Calculated properties

With r²SCAN-D4//ωB97X-D3(BJ), we obtain for the reaction BCl₂(OSiH₃)(g) → BCl₂(g) + SiH₃O(g) (remark: not checked against measurements) a bond strength (BDE, 0 K) of 6.05 eV.
With PBE0-D3(BJ)//ωB97X-D3(BJ), we obtain for gas-phase SbO₂ fragmenting into SbO and atomic oxygen (remark: not checked against measurements) a bond strength (BDE, 0 K) of 3.04 eV.
With r²SCAN-D4//ωB97X-D3(BJ), we obtain for the gas-phase dissociation B(SMe)3 → B(SMe)2 + SMe (remark: not checked against measurements) a bond strength (BDE, 0 K) of 3.97 eV.
With PBE0-D3(BJ)//ωB97X-D3(BJ), we obtain for gas-phase GeClI₂ fragmenting into GeI₂ and atomic chlorine (remark: not checked against measurements) a bond strength (BDE, 0 K) of 2.30 eV.
Calculations on the reaction AlF₃(C₂H₄)(g) → AlF₃(g) + C₂H₄(g) with B2GP-PLYP-D3(BJ)//ωB97X-D3(BJ) (remark: not checked against measurements) yield a bond strength (BDE, 0 K) of 0.67 eV.
With ωB97M-V//ωB97X-D3(BJ), we obtain for gas-phase IrBr(CO) fragmenting into Ir(CO) and atomic bromine (remark: not checked against measurements) a bond strength (BDE, 0 K) of 2.89 eV.
With CCSD(T)//ωB97X-D3(BJ), we obtain for gas-phase CF₃SO₃H fragmenting into CF₃SO₃ and atomic hydrogen (parent molecule: trifluoromethanesulfonic acid) (remark: not checked against measurements) a bond strength (BDE, 0 K) of 4.71 eV.
Calculations on gas-phase Ir(O)H fragmenting into IrH and atomic oxygen with ωB97M-V//ωB97X-D3(BJ) (remark: not checked against measurements) yield a bond strength (BDE, 0 K) of 4.48 eV.